Simulation summary

* vacancy-compensated Ba-doped HfO2 in the antipolar Pbca structure, 6.25% Ba on cation sites, 3.12% V_O on O sites, clamped to the polar phase's (001) plane at -2% biaxial strain, in its own lowest orientation, one quasi-random Hf30Ba2O62 cell: r²SCAN+rVV10 average AIM (Bader) charge of Ba 1.53 e, average AIM (Bader) charge of Hf 2.72 e, average AIM (Bader) charge of O -1.36 e